Calculated properties

crystal & symmetry & theory & density [g/cm³] & energy above competing phases [meV/atom] \\
\hline
Ba$_{8}$Ca$_{8}$Mo$_{7}$SeF$_{56}$ & P1 & r2SCAN+U & 4.43 & 72 \\